## CsInO₂ (space group P6₃/mmc)
DFT (PBEsol) results
static dielectric constant: 13

## 1T-tin(IV) selenide (space group P3̄m1)
PBE+D3(BJ) results
remark: doubtful
static dielectric constant: 22
experiment: static permittivity 23.2 (in the basal plane, infrared reflectivity)